Computed values

crystal & symmetry & case & experimental value & theory & result \\
\hline
Pt3Cd3Ga2 & Pmm2 & - & - & DFT-PBEsol & volume 16.8 Å³ per atom \\
potassium rhenium sulfide (KRe$_{2}$S$_{6}$) & Fd$\bar{3}$m & pressurized to 8 GPa & - & DFT-PBE & density of states within about 0.4 eV of the Fermi level 0.796 states/eV per atom \\
Ni2LiAg3H4 & Amm2 & - & - & DFT-PBE & volume 10.4 Å³ per atom \\
PbSi5C4Ge2 & R3 & - & - & MACE-MPA-0 (machine-learned potential) & lowest optical phonon at the zone centre (negative if imaginary) 49.67 cm⁻¹ \\
cadmium zinc telluride (CdZnTe$_{2}$) & R3m & - & - & bond-order (force field) & volume 30.7 Å³ per atom \\
Pd$_{5}$AuSn$_{2}$ intermetallic & Amm2 & - & - & PET-OMat-S (machine-learned potential) & volume 16.9 Å³ per atom \\
In2AlN3 & Imm2 & - & - & PET-OMat-S (machine-learned potential) & volume 14.0 Å³ per atom \\
HfGeO$_{4}$ & Pmn2$_{1}$ & biaxially strained by -1.6% in the (001) plane & - & PET-MAD-S 1.6 (machine-learned potential) & energy relative to the unstrained cell 2.098 meV/atom; mean in-plane stress, positive in tension -1.000 GPa \\
LiAlS2 & P3m1 & - & - & DFT-PBEsol & shear modulus (Hill average) 17.79 GPa; Young's modulus (Hill average) 46.95 GPa; elastic constant C11 86.17 GPa; elastic constant C12 40.71 GPa; elastic constant C13 22.93 GPa \\
ReSSe & R3m & - & - & MS2 & density of states within about 0.2 eV of the Fermi level 0.678 states/eV per atom; mean Fermi velocity 3.585 10⁵ m/s \\
L12 Ni$_{3}$Mn & - & biaxially strained by -2.25% in the (001) plane & unstrained Ni3Mn (ordered fcc, Pm-3m): band gap = 0 eV (metallic, no gap) & DFT (LDA) & calculated band gap 0.00 eV \\
lutetium zinc indium carbide (Lu$_{6}$ZnInC$_{2}$) & P4/mmm & +2.25% [001]/[110] shear strain & - & DFT-PBEsol & mean distance to the nearest neighbour 2.540 Å; shortest distance from In to its first shell of neighbours 3.321 Å; longest distance from In to its first shell of neighbours 3.364 Å \\